crystal, system, method, remark, quadrupole coupling C_Q of ⁷¹Ga [MHz]
amorphous-phase Ga₂O₃, "Ga atom (bonded to 5 O at 1.84 to 2.10 Å), sample 6, generated by quenching, no defect introduced", r²SCAN with semicore states, "such values missed their lab check; a learned potential made the glass; the sign means little, as η is near 1", -17.2